Y6RhS5 (C2/m); r2SCAN meta-GGA; r2SCAN plasma frequency 2.37 eV; electrical resistivity of a square nanowire 8 nm wide at 300 K (r2SCAN) 112.7 μΩ cm; Ziman resistivity ρ_e-ph at T = 77 K 16.69 μΩ cm; Drude momentum relaxation time at T = 300 K calculated with r²SCAN 8.5 fs; r2SCAN relative temperature coefficient of the electron-phonon resistivity, d(ln ρ)/dT, at 300 K 0.361 % per K; resistivity anisotropy ρ_max/ρ_min (r2SCAN) 1.34
Zr3Ta2C5 (R-3m); the bands' velocities (r2SCAN, with PBEsol's spin-orbit correction); r2SCAN plasma frequency 5.12 eV
Ta4Ga2C (Pbam); r2SCAN meta-GGA; r2SCAN plasma frequency 3.54 eV; electrical resistivity of a square nanowire 8 nm wide at 300 K (r2SCAN) 27.1 μΩ cm; phonon-limited resistivity at 77 K from the Ziman formula (r2SCAN) 7.72 μΩ cm; Drude momentum relaxation time at T = 300 K calculated with r²SCAN 8.6 fs; r2SCAN relative temperature coefficient of the electron-phonon resistivity, d(ln ρ)/dT, at 300 K 0.364 % per K; ratio of the largest to the smallest principal resistivity 5.43
Zr2TaC3 (C2/m); r2SCAN meta-GGA; r2SCAN plasma frequency 5.49 eV; electrical resistivity of a square nanowire 8 nm wide at 300 K (r2SCAN) 34.8 μΩ cm; phonon-limited resistivity at 77 K from the Ziman formula (r2SCAN) 1.67 μΩ cm; Drude momentum relaxation time at T = 300 K calculated with r²SCAN 9.2 fs; r2SCAN relative temperature coefficient of the electron-phonon resistivity, d(ln ρ)/dT, at 300 K 0.465 % per K; resistivity anisotropy ρ_max/ρ_min (r2SCAN) 1.07
Sr2AgAl3 (Cm); r2SCAN meta-GGA; r2SCAN plasma frequency 3.52 eV; electrical resistivity of a square nanowire 8 nm wide at 300 K (r2SCAN) 47.7 μΩ cm; Ziman resistivity ρ_e-ph at T = 77 K 8.02 μΩ cm; Drude momentum relaxation time at T = 300 K calculated with r²SCAN 8.1 fs; r2SCAN relative temperature coefficient of the electron-phonon resistivity, d(ln ρ)/dT, at 300 K 0.361 % per K; resistivity anisotropy ρ_max/ρ_min (r2SCAN) 2.82
HfPtAl (P-62m); r2SCAN meta-GGA; r2SCAN plasma frequency 3.54 eV; electrical resistivity of a square nanowire 8 nm wide at 300 K (r2SCAN) 39.2 μΩ cm; phonon-limited resistivity at 77 K from the Ziman formula (r2SCAN) 12.01 μΩ cm; Drude momentum relaxation time at T = 300 K calculated with r²SCAN 6.2 fs; phonon-limited TCR at 300 K 0.353 % per K; resistivity anisotropy ρ_max/ρ_min (r2SCAN) 3.42
La3SiTe2 (Fddd); r2SCAN meta-GGA; r2SCAN plasma frequency 2.95 eV; electrical resistivity of a square nanowire 8 nm wide at 300 K (r2SCAN) 54.6 μΩ cm; phonon-limited resistivity at 77 K from the Ziman formula (r2SCAN) 6.03 μΩ cm; Drude momentum relaxation time at T = 300 K calculated with r²SCAN 16.4 fs; phonon-limited TCR at 300 K 0.356 % per K; resistivity anisotropy ρ_max/ρ_min (r2SCAN) 1.08
Lu4S3 (R-3m); r2SCAN meta-GGA; r2SCAN plasma frequency 2.55 eV; electrical resistivity of a square nanowire 8 nm wide at 300 K (r2SCAN) 88.4 μΩ cm; phonon-limited resistivity at 77 K from the Ziman formula (r2SCAN) 12.95 μΩ cm; electron mean free time in the Drude model at 300 K 11.4 fs; r2SCAN relative temperature coefficient of the electron-phonon resistivity, d(ln ρ)/dT, at 300 K 0.353 % per K; resistivity anisotropy ρ_max/ρ_min (r2SCAN) 1.83